Calculated properties

Compound & Space group & Theory & DMC atomization energy per atom [eV atom⁻¹] \\
\hline
rhombohedral aluminium carbide & R$\bar{3}$m, #166 & diffusion Monte Carlo on cohesion (with LDA's fixed nodes) & 5.51 \\